Calculated properties

We ran RPBE//PBE0-D3(BJ) on the gas-phase reaction SiI3OH → SiI2O + HI (remark: the same calculation in ωB97M-V missed its lab check on main-group barriers; the saddle lies below the separated products) and found that its ΔH‡_298 (single step) is 189.7 kJ/mol.